Simulation summary

Crystal; Space group; System; Functional; Remark; Magnetic moment [μB/atom]; lab value
Ti3ReS8; #187; at the lattice parameters of Mo3ReS8; PBE+D3(BJ); -; 0.02; -
hcp Co; #194; +1.6% biaxial strain parallel to (0001), zero out-of-plane strain; DFT-PBE; -; 1.62; unstrained Co (hexagonal, P63/mmc): saturation moment per atom = 1.71 μB (low temperature)
RbCrSi3O8; #2; -; PBE+U; -; 0.23; -
Sr2ZrRuO6; #123; -; DFT-PBE; -; 0.00; -
AgPbFeF6; #163; -; PBE+U; -; 0.00; -
Mo3ReS8; #187; under biaxial strain of +1.5% in the (0001) plane; PBE+D3(BJ); -; 0.04; -
CuZn5O6; #156; -; DFT-r2SCAN; doubtful; 0.08; -
CrOBr; -; sheet, +3% biaxial strain in its plane; DFT-PBE; -; 1.00; -